| Crystal | System | Theory | Remark | Change in average atomic-site electrostatic potential from the bottom layer to the top layer [mV] |
|---|---|---|---|---|
| AcBbA BcCaB structure of bilayer α-In₂Se₃ with octahedral sides out and tetrahedral sides in | at +2% biaxial strain, sites lettered from the bottom, anions in capitals | HSE06 on r2SCAN+rVV10 geometries | not checked against measurements; a layer's own planes slip at some shifts, so it may keep its form only by symmetry | 12.2 |